bare bixbyite Y2O3(111), top Y atom (originally bonded to 5 O) carrying 3 dmae (the surface has 3 H on its O atoms; dmae = 2-dimethylaminoethoxide), 1.94 nm² cell
functional: r²SCAN+rVV10
remark: a state may be metastable
Bader charge of the Y atom: 2.20 e
total Bader charge of the ligands: -2.44 e
outward movement of the Y atom: 0.02 Å
shortest bond length between the Y atom and the surface: 2.11 Å
number of remaining Y–surface bonds: 2

YF3(010) with one added YF3 unit, added Y atom (originally bonded to 6 F) carrying 2 acac (the surface has 2 F fewer), in-plane supercell area: 1.66 nm2
functional: r²SCAN+rVV10
Bader charge of the Y atom: 2.35 e
total Bader charge of the ligands: -1.48 e
outward movement of the Y atom: 0.04 Å
shortest bond length between the Y atom and the surface: 2.17 Å
number of remaining Y–surface bonds: 5